Ta2NbRh [No. 131]
functional: r2SCAN meta-GGA
interband ε2 (3 eV): 18
interband ε2 (5 eV): 10